Computed values

According to DFT (r2SCAN), hexagonal Ti<sub>4</sub>Ta<sub>2</sub>Ga<sub>3</sub>C<sub>4</sub> (space group P-6m2) has a G of 99 GPa and a modulus of elasticity of 248 GPa. At the DFT (r2SCAN) level, tetragonal Fe<sub>3</sub>Co<sub>4</sub>Ga (space group P4/mmm) shows a largest site-resolved magnetic moment of 3.07 Bohr magnetons, a magnetization of 1.90 T, a spin polarization ratio at the Fermi energy (absolute value) of 80 % and an energy of the lowest non-ferromagnetic order relative to the ferromagnetic state of 241 meV per magnetic atom.